[DFT (r2SCAN)] Zr₅BBi₃ [P6₃/mcm, No. 193]: unscreened Drude plasma frequency ħω_p = 2.26 eV, lowest bare plasma energy over all polarisations = 1.97 eV, first (lowest) plasmon energy = 17.15 eV, solar energy absorption of an opaque layer = 45 %, luminous transmittance T_lum for a 10 nm thin film = 21 %, width of the photon-energy range with hyperbolic dispersion = 0.00 eV
[DFT (r2SCAN)] NdCoAl4 [Pmma]: unscreened Drude plasma frequency ħω_p = 2.02 eV, lowest bare plasma energy over all polarisations = 1.87 eV, first (lowest) plasmon energy = 14.97 eV, solar energy absorption of an opaque layer = 43 %, luminous transmittance T_lum for a 10 nm thin film = 20 %, width of the photon-energy range with hyperbolic dispersion = 0.00 eV
[DFT (r2SCAN)] Ti₂Zn₂In [Cmmm, No. 65]: unscreened Drude plasma frequency ħω_p = 2.48 eV, lowest bare plasma energy over all polarisations = 1.56 eV, first (lowest) plasmon energy = 14.58 eV, quasi-static Q_LSPR (−ε1/ε2) at 633 nm = 0.06, solar energy absorption of an opaque layer = 45 %, luminous transmittance T_lum for a 10 nm thin film = 28 %
[DFT (r2SCAN)] Ni₃Cu₂ [R3̄m, No. 166]: unscreened Drude plasma frequency ħω_p = 5.39 eV, lowest bare plasma energy over all polarisations = 4.17 eV, first (lowest) plasmon energy = 10.99 eV, quasi-static Q_LSPR (−ε1/ε2) at 633 nm = 0.77, solar energy absorption of an opaque layer = 27 %, luminous transmittance T_lum for a 10 nm thin film = 23 %
[DFT (r2SCAN)] L12 TmIn₃: unscreened Drude plasma frequency ħω_p = 6.62 eV, first (lowest) plasmon energy = 12.35 eV, quasi-static Q_LSPR (−ε1/ε2) at 633 nm = 0.52, solar energy absorption of an opaque layer = 28 %, luminous transmittance T_lum for a 10 nm thin film = 16 %, average interband dielectric loss factor ε″ over the 800–2500 nm band = 39
[DFT (r2SCAN)] Y₂Pd₂Ge₃ [Cmcm, No. 63]: unscreened Drude plasma frequency ħω_p = 2.66 eV, lowest bare plasma energy over all polarisations = 2.14 eV, first (lowest) plasmon energy = 15.22 eV, solar energy absorption of an opaque layer = 49 %, luminous transmittance T_lum for a 10 nm thin film = 23 %, width of the photon-energy range with hyperbolic dispersion = 0.00 eV
[DFT (r2SCAN)] Y4PdZn3 [P4/mmm]: unscreened Drude plasma frequency ħω_p = 3.81 eV, lowest bare plasma energy over all polarisations = 3.10 eV, first (lowest) plasmon energy = 12.24 eV, quasi-static Q_LSPR (−ε1/ε2) at 633 nm = 0.16, solar energy absorption of an opaque layer = 45 %, luminous transmittance T_lum for a 10 nm thin film = 35 %
[r²SCAN+rVV10] Y₂ScZrSb₄ [P2/m, No. 10]: unscreened Drude plasma frequency ħω_p = 3.56 eV, lowest bare plasma energy over all polarisations = 3.46 eV, first (lowest) plasmon energy = 15.59 eV, solar energy absorption of an opaque layer = 57 %, luminous transmittance T_lum for a 10 nm thin film = 30 %, width of the photon-energy range with hyperbolic dispersion = 0.00 eV
[DFT (r2SCAN)] ZrTi₂Mn [Immm, No. 71]: unscreened Drude plasma frequency ħω_p = 3.76 eV, lowest bare plasma energy over all polarisations = 3.59 eV, first (lowest) plasmon energy = 17.60 eV, solar energy absorption of an opaque layer = 41 %, luminous transmittance T_lum for a 10 nm thin film = 14 %, width of the photon-energy range with hyperbolic dispersion = 0.00 eV
[DFT (r2SCAN)] LaMg₃Ru [P2₁/m, No. 11]: unscreened Drude plasma frequency ħω_p = 2.76 eV, lowest bare plasma energy over all polarisations = 2.29 eV, first (lowest) plasmon energy = 10.96 eV, quasi-static Q_LSPR (−ε1/ε2) at 633 nm = 0.31, solar energy absorption of an opaque layer = 38 %, luminous transmittance T_lum for a 10 nm thin film = 26 %
[DFT (r2SCAN)] CrMn₂SnN [P4/mmm, No. 123]: unscreened Drude plasma frequency ħω_p = 3.17 eV, lowest bare plasma energy over all polarisations = 1.69 eV, first (lowest) plasmon energy = 14.81 eV, solar energy absorption of an opaque layer = 45 %, luminous transmittance T_lum for a 10 nm thin film = 25 %, width of the photon-energy range with hyperbolic dispersion = 0.03 eV
[r²SCAN+rVV10] PdBiSb [Pmn2₁, No. 31]: unscreened Drude plasma frequency ħω_p = 5.09 eV, lowest bare plasma energy over all polarisations = 4.70 eV, first (lowest) plasmon energy = 15.82 eV, quasi-static Q_LSPR (−ε1/ε2) at 633 nm = 0.20, solar energy absorption of an opaque layer = 35 %, luminous transmittance T_lum for a 10 nm thin film = 15 %